First-principles data

r2SCAN+rVV10 run on cubic cesium hexachlororhenate (Cs2ReCl6) (space group Fm-3m) finished: bandgap pressure coefficient α_P = -84.6 meV/GPa, calculated volume deformation potential of the band gap a_V = 1.36 eV, calculated hydrostatic deformation potential of the lowest direct gap (dE/d ln V) = 1.03 eV, d(log moment)/d(log volume) = 0.05, bulk modulus B = 16.0 GPa